Y4Zr3O12 (111) in P-1 by r2SCAN (remark: on (111), O next to Y, H to O) => final-state energy EFS for H2O dissociation onto adjacent sites, with this calculation's XC functional -0.89 eV
Ba2HfO4 in I4/mmm, (001) surface by r2SCAN (remark: on (001), O next to Ba, H to O) => final-state energy EFS for H2O dissociation onto adjacent sites, with this calculation's XC functional -1.20 eV